{"compound": "Ba₄SSe₃(11-20) surface", "space_group": "R-3m, rhombohedral", "system": "thickness t = 6.9 Å", "method": "HSE06", "mean NN distance [Å]": 3.203, "slab thickness between the outermost nuclei [Å]": 4.616, "minimum nearest-neighbour distance [Å]": 3.137}
{"compound": "LaTaO4", "space_group": "I41/a", "system": "(101) surface, 14.6 Å film", "method": "r2SCAN", "mean NN distance [Å]": 1.964, "slab thickness between the outermost nuclei [Å]": 13.69, "minimum nearest-neighbour distance [Å]": 1.842}
{"compound": "PrAu₂Si₂(100) surface", "space_group": "I4/mmm, tetragonal", "system": "thickness t = 4.2 Å", "method": "PBEsol", "mean NN distance [Å]": 2.598, "slab thickness between the outermost nuclei [Å]": 2.228, "minimum nearest-neighbour distance [Å]": 2.486}
{"compound": "NaBaHgBi(110) surface", "space_group": "F-43m, cubic", "system": "thickness t = 14.1 Å", "method": "HSE06", "mean NN distance [Å]": 3.422, "slab thickness between the outermost nuclei [Å]": 12.16, "minimum nearest-neighbour distance [Å]": 3.253}
{"compound": "LaTiNi₂Ge₂(11-20) surface", "space_group": "P-3m1, trigonal", "system": "thickness t = 4.1 Å", "method": "r2SCAN", "mean NN distance [Å]": 2.455, "slab thickness between the outermost nuclei [Å]": 2.197, "minimum nearest-neighbour distance [Å]": 2.289}
{"compound": "Ru₂AuAl₃", "system": "film with its surfaces parallel to the (110) planes, thickness ≈ 11 Å, indices referred to the ordered cell, In substituted for the outermost Al", "method": "PBEsol", "mean NN distance [Å]": 2.556, "geometric thickness (center to center of the outermost atoms) [Å]": 9.715, "dNN between a substituted site and the rest of the film [Å]": 2.647}
{"compound": "Li2PtO3", "space_group": "C2/m", "system": "(010) surface, 4.5 Å film", "method": "r2SCAN", "mean NN distance [Å]": 1.899, "slab thickness between the outermost nuclei [Å]": 2.834, "minimum nearest-neighbour distance [Å]": 1.852}
{"compound": "BaSrCuGe", "space_group": "R3m", "system": "(11-20) surface, 6.5 Å film", "method": "r2SCAN", "mean NN distance [Å]": 2.783, "slab thickness between the outermost nuclei [Å]": 4.738, "minimum nearest-neighbour distance [Å]": 2.377}